DFT results

compound; symmetry; case; functional; theoretical smallest direct gap [eV]
rhombohedral ordered In0.5Al0.5P0.5Sb0.375As0.125; R3m, No. 160; +1% biaxial strain in the (0001) plane; HSE06@PBE; 0.727
Pb2ZrSnO6; R3m; -; LDA; 2.950
Hg3Pb2SiCl18; -; two-dimensional (2D) nanosheet; GGA-PBEsol; 1.344
wolframite-type scandium tantalate; P2/c, No. 13; +3% uniaxial strain along [001]; GGA-PBE; 3.864
tetragonal ordered CdS0.5Se0.5; P-4m2, No. 115; -; PBE0@PBE; 2.356
tetragonal PbCaHf2O6; P4/mmm, No. 123; -; HSE06@PBE; 4.631
orthorhombic MgScYO4; Aem2, No. 39; at 3 GPa; LDA; 3.532
orthorhombic InAl2P2As; Imm2, No. 44; on the lattice of GaAl2P2As; GGA-PBEsol; 1.344
orthorhombic SnGe2O6; C222, No. 21; -; PBEsol0; 4.957
WSTe; P-3m1; -; PBE0; 2.781
BiSbSe3; -; two-dimensional (2D) nanosheet; revPBE; 1.130
trigonal ordered ZnS0.5Se0.5; P3m1, No. 156; +1% biaxial strain in the (0001) plane; HSE; 2.421